Computed values

MgCrAs2O7 [#14] | hybrid DFT (HSE06) | theoretical electronic band gap 2.76 eV
RbPbFeBr5 [#15] | r2SCAN+U+rVV10 | theoretical electronic band gap 2.73 eV
FeGa2Se3S [#1] | hybrid DFT (HSE06) | theoretical electronic band gap 2.64 eV
C8H15AlN4O8P2 [#2] | hybrid DFT (HSE06) | theoretical electronic band gap 5.77 eV
Li2MoO3 [#12] | hybrid DFT (HSE06) | theoretical electronic band gap 1.50 eV
β-GeS2 | hybrid DFT (HSE06) | theoretical electronic band gap 3.47 eV; vs experiment: GeS2 (phase not stated): band gap = 3.4 eV
Mn4SbSe8 [#166] | DFT (r2SCAN) | theoretical electronic band gap 0.00 eV
YbAsO4 [#141] | hybrid DFT (HSE06) | theoretical electronic band gap 5.02 eV
CeYSe2 [#166] | hybrid DFT (HSE06) | theoretical electronic band gap 0.00 eV
La2FeRuAs2O2 [#115] | DFT (r2SCAN) | theoretical electronic band gap 0.00 eV
Mg4NiO5 [C2/m] | hybrid DFT (HSE06) | theoretical electronic band gap 5.26 eV
Ac(SH)S [#14] | r2SCAN+rVV10 | theoretical electronic band gap 2.77 eV
FrCuS3 [#15] | hybrid DFT (HSE06) | theoretical electronic band gap 1.93 eV
Y8RhGe3Te4 [R-3m] | r2SCAN+rVV10 | theoretical electronic band gap 0.00 eV
KNa2P3O6N3H3·2H2O [#2] | hybrid DFT (HSE06) | theoretical electronic band gap 6.67 eV
γ-Na2B4O7 | hybrid DFT (HSE06) | theoretical electronic band gap 6.80 eV